[DFT-PBEsol] Ni solute at the Σ5(210)[001] STGB in fcc Rh, 1 solute atom per 0.81 nm² (remark: only its sign in r2SCAN was checked against measurements): ΔW_sep per solute atom (Rice-Wang), solute at the most stable site of either fracture surface, negative for embrittlement = -0.18 eV